First-principles data

Within HSE06, with a core hole and no reference, TiNbSbO6 (P-1, #2) is found to have a mean O 1s core-level binding energy from HSE06 core-hole calculations of 527.34 eV.

BiInO2 (P63/mmc) was studied in HSE06, with a core hole and no reference, where its mean O 1s core-level binding energy from HSE06 core-hole calculations equals 529.11 eV.